Calculations on an In atom (with a share of the trapped electrons; neighbours O at 2.05, 2.20 and 2.29 Å; H at 1.79 Å; nearest metal In at 2.85 Å; 1.79 Å from the defect) at an O vacancy holding one H (charge -1; as H on metal; the missing O was bonded to 3 In; nearest metals In at 1.9 Å, In at 1.9 Å, In at 2.0 Å, Zn at 2.9 Å and Ga at 3.5 Å) in amorphous InGaZnO4 (cooled at 3 K/ps) with r2SCAN ΔSCF (remark: not checked against measurements; a learned potential made the glass; metals trap two of the electrons, and in HSE06 such forms are almost never as stable as charge +1; includes a lasting rearrangement of the glass; without the cell's charged background, about 0.2 eV higher per unit of positive charge) yield an In 3d core-level binding energy shift relative to the In average in the defect-free film of -0.26 eV.